Calculated properties

[hybrid DFT (HSE06)] Sr₂Ga₂F₁₀·H₂O [Cmce]: computed bandgap energy = 8.1 eV
[hybrid DFT (HSE06)] Ag₂PbAuBr₈ [P2/m]: computed bandgap energy = 0.0 eV
[hybrid DFT (HSE06)] Cs4Pd(PO4)2 [P-1]: computed bandgap energy = 4.0 eV
[hybrid DFT (HSE06)] CaFeF₅ [P2₁/c]: computed bandgap energy = 5.1 eV
[hybrid DFT (HSE06)] TlAcCl [R3̄m]: computed bandgap energy = 1.0 eV
[hybrid DFT (HSE06)] Li2CePrO2Te2 [P4mm] (remark: 4f levels left out): computed bandgap energy = 2.7 eV
[GW (G₀W₀@r2SCAN)] C4H8BNaO4 [C2/c]: computed bandgap energy = 8.2 eV
[r2SCAN+rVV10] Al₅Sb₃Po₃ [Pmm2]: computed bandgap energy = 0.5 eV